Calculated properties

crystal, space group, case, functional, theoretical widest band gap in the vicinity of the Fermi level [eV], theoretical HOMO-LUMO gap [eV]
Au2Cs3RbSb2, Pm, "antimony-site selenium (Se_Sb) (site 2 of 2), 1 in 8", DFT (r2SCAN), 0.855, 0.000
BrSbTe, C2/m, "neutral missing tellurium atom (V_Te), 36-atom cell", PBEsol+D3, 0.882, 0.882